{"formula": "CuHg2GaSe3S", "sg": "P1", "xc": "r2SCAN meta-GGA", "mean S–neighbor distance (4 nearest neighbors) [Å]": 2.442}
{"formula": "Ca2ThTe2S2", "sg": "Cmmm, No. 65", "xc": "r2SCAN meta-GGA", "mean S–neighbor distance (4 nearest neighbors) [Å]": 2.930}